Calculated properties

formula & symmetry & system & method & result \\
\hline
BaPtTaO6 & P312 & (11-22)-oriented surface, O termination above 2 O & r2SCAN meta-GGA & outer atoms move out from slab middle (O) -0.34 Å \\
SrHf(BO3)2 & R-3 & (10-14)-oriented surface, O termination above O and SrHfB2O2 & r2SCAN meta-GGA & outer atoms move out from slab middle (O) -0.32 Å \\
TiPtGa & P63/mmc & (10-10) surface, ending in PtGa over 2 Ti & r2SCAN meta-GGA & outer atoms move out from slab middle (Pt) -0.08 Å; outer atoms move out from slab middle (Ga) 0.05 Å \\
ScZr5N4 & C2/m & (100) surface, ending in Zr2N over ScZrN2 & r2SCAN meta-GGA & outer atoms move out from slab middle (Zr) -0.08 Å; outer atoms move out from slab middle (N) 0.04 Å \\
PrNi2In & Pmma & (100) surface, ending in half a plane of Ni over PrNiIn & r2SCAN meta-GGA & outer atoms move out from slab middle (Ni) -0.45 Å \\
cubic Laves phase SrPd2 & Fd-3m & (111)-oriented surface, a half layer of Pd termination above Sr & r2SCAN meta-GGA & outer atoms move out from slab middle (Pd) -0.13 Å \\
Sr3(BO3)As & P63/mmc & (10-13) surface, ending in half a plane of As over SrO3 & r2SCAN meta-GGA & outer atoms move out from slab middle (As) -0.27 Å \\
LaAgTiO4 & P4/nmm & (100)-oriented surface, LaAgTiO4 termination above LaAgTiO4 & r2SCAN meta-GGA & outer atoms move out from slab middle (Ag) -0.77 Å; outer atoms move out from slab middle (La) -0.14 Å; outer atoms move out from slab middle (Ti) 0.01 Å \\
Cu2ZrTe2S & C2/m & (100) surface, ending in Cu over TeS & r2SCAN meta-GGA & outer atoms move out from slab middle (Cu) -0.33 Å \\
magnesium tetraboride (MgB4) & Pnma & (001)-oriented surface, 2 B termination above MgB2 & r2SCAN meta-GGA & outer atoms move out from slab middle (B) -0.24 Å \\
InF & P4/nmm & (101) surface, ending in F over In & r2SCAN+rVV10 & outer atoms move out from slab middle (F) -0.07 Å \\
SrMg2Ag & Cmcm & (010)-oriented surface, Sr termination above 2 Mg & r2SCAN meta-GGA & outer atoms move out from slab middle (Sr) -0.07 Å \\
Cr3C2 & Pnma & (100) surface, ending in Cr over C & r2SCAN meta-GGA & outer atoms move out from slab middle (Cr) -0.14 Å \\
Y3SiS2 & Immm & (001)-oriented surface, YS termination above YSi & r2SCAN meta-GGA & outer atoms move out from slab middle (Y) -0.17 Å; outer atoms move out from slab middle (S) 0.00 Å \\
TiMo5Si2 & P-4m2 & (110)-oriented surface, a half layer of Si termination above 2 Mo & r2SCAN meta-GGA & outer atoms move out from slab middle (Si) -0.22 Å \\
PuRu3B2 & P6/mmm & (0001)-oriented surface, a half layer of PuB2 termination above 3 Ru & r2SCAN meta-GGA & outer atoms move out from slab middle (Pu) 0.09 Å; outer atoms move out from slab middle (B) -0.22 Å \\